{"compound": "SiSn", "space_group": "P63mc", "system": "+3% biaxial strain in the (0001) plane", "method": "LDA", "energy relative to the unstrained cell [meV/atom]": 20.41, "mean in-plane stress, positive in tension [GPa]": 3.894}
{"compound": "palmierite-type Sr3V2O8", "system": "+2% biaxial strain in (10-10), no Poisson relaxation", "method": "MACE-MPA-0 (machine-learned potential)", "energy relative to the unstrained cell [meV/atom]": 6.968, "mean in-plane stress, positive in tension [GPa]": 3.535}